Task: estimate the r2SCAN result for RbBa₂N₁₅ (P2/c, no. 13).
Answer: highest phonon frequency 2209 cm-1, highest longitudinal phonon frequency at gamma 2208 cm-1, mean phonon frequency 535 cm-1, Debye temperature of the mean phonon frequency 1026 K, widest phonon gap 706 cm-1 and zero point energy 99.4 meV/atom

Task: estimate the r2SCAN result for CaGa4O7 (Pmn21).
Answer: highest phonon frequency 803 cm-1, highest longitudinal phonon frequency at gamma 803 cm-1, mean phonon frequency 368 cm-1, Debye temperature of the mean phonon frequency 705 K, widest phonon gap 86 cm-1 and zero point energy 68.4 meV/atom

Task: estimate the r2SCAN+U result for SrMgCoP₂O₈ (P1̄, no. 2).
Answer: highest phonon frequency 1164 cm-1, highest longitudinal phonon frequency at gamma 1164 cm-1, mean phonon frequency 460 cm-1, Debye temperature of the mean phonon frequency 883 K, widest phonon gap 263 cm-1 and zero point energy 85.6 meV/atom

Task: estimate the r2SCAN result for ZnCaSbF (P4/nmm, no. 129).
Answer: highest phonon frequency 381 cm-1, highest longitudinal phonon frequency at gamma 381 cm-1, mean phonon frequency 156 cm-1, Debye temperature of the mean phonon frequency 299 K, widest phonon gap 0 cm-1 and zero point energy 29.0 meV/atom